Calculated properties

formula	symmetry	method	electronic DOS in a window of about ±0.2 eV centered on the Fermi energy [states/eV per atom]	spin polarization near the Fermi level [%]	maximum site-projected spin moment [μ_B]
CaNi5	P6/mmm, #191	r2SCAN+rVV10	0.885	-69.08	0.575